DFT (r2SCAN) run on GaAgV [P21/m] finished: computed band gap = 0.0 eV
r2SCAN+rVV10 run on UCaNa2Se4 [P2/m] finished: mean Bader charge on sodium atoms = 0.86 e, mean Bader charge on calcium atoms = 1.49 e, mean Bader charge on uranium atoms = 1.99 e, mean Bader charge on selenium atoms = -1.30 e